{"formula": "Li₇Pb₂", "sg": "P3̄m1", "xc": "r2SCAN", "λ at the reflectance dip [nm]": 520, "reflectance at the dip [%]": 33}
{"formula": "BaRuInP", "sg": "P4/nmm", "xc": "r2SCAN+rVV10", "λ at the reflectance dip [nm]": 390, "reflectance at the dip [%]": 34}
{"formula": "ordered PdIn₀.₅Al₀.₅", "sg": "P4/mmm", "xc": "r2SCAN", "λ at the reflectance dip [nm]": 580, "reflectance at the dip [%]": 41}
{"formula": "CuAu₅Zn₄", "sg": "P4/mmm", "xc": "r2SCAN", "λ at the reflectance dip [nm]": 480, "reflectance at the dip [%]": 61}
{"formula": "PdSnSe", "sg": "P213", "xc": "r2SCAN", "λ at the reflectance dip [nm]": 690, "reflectance at the dip [%]": 48}
{"formula": "Ba2InBi2", "sg": "P4/mbm", "xc": "r2SCAN+rVV10", "λ at the reflectance dip [nm]": 600, "reflectance at the dip [%]": 40}
{"formula": "Ca₄MgGa₃", "sg": "P4/mmm", "xc": "r2SCAN", "λ at the reflectance dip [nm]": 580, "reflectance at the dip [%]": 55}
{"formula": "LaCu₂ZnAl", "sg": "I4̄m2", "xc": "r2SCAN", "λ at the reflectance dip [nm]": 650, "reflectance at the dip [%]": 57}
{"formula": "CaMnNiAs₂", "sg": "I4̄m2", "xc": "r2SCAN", "λ at the reflectance dip [nm]": 530, "reflectance at the dip [%]": 36}
{"formula": "Ca₅MgGa₆", "sg": "Immm", "xc": "r2SCAN", "λ at the reflectance dip [nm]": 490, "reflectance at the dip [%]": 54}
{"formula": "BaNi₂In", "sg": "P6₃/mmc", "xc": "r2SCAN", "λ at the reflectance dip [nm]": 650, "reflectance at the dip [%]": 47}
{"formula": "TiNbAl₆", "sg": "P4/mmm", "xc": "r2SCAN", "λ at the reflectance dip [nm]": 410, "reflectance at the dip [%]": 52}
{"formula": "Cu₅Zn₄", "sg": "I4/mmm", "xc": "r2SCAN", "λ at the reflectance dip [nm]": 470, "reflectance at the dip [%]": 55}
{"formula": "Ba₃YbTa₂O₉", "sg": "P3̄m1", "xc": "r2SCAN", "λ at the reflectance dip [nm]": 550, "reflectance at the dip [%]": 7}
{"formula": "YPd₂Zn", "sg": "P6₃/mmc", "xc": "r2SCAN", "λ at the reflectance dip [nm]": 490, "reflectance at the dip [%]": 40}
{"formula": "ScPd₂Cu₂", "sg": "C2/m", "xc": "r2SCAN", "λ at the reflectance dip [nm]": 410, "reflectance at the dip [%]": 46}